| Compound | Symmetry | Functional | Result |
|---|---|---|---|
| PtZr2P | P2_1/m, monoclinic | r²SCAN | mean Bader charge (Zr) 1.68 e; mean Bader charge (Pt) -1.92 e; mean Bader charge (P) -1.44 e |
| Ir4RhY2Ge3 | P-4m2, tetragonal | r²SCAN | mean Bader charge (Y) 1.85 e; mean Bader charge (Rh) -0.25 e; mean Bader charge (Ir) -1.09 e; mean Bader charge (Ge) 0.30 e |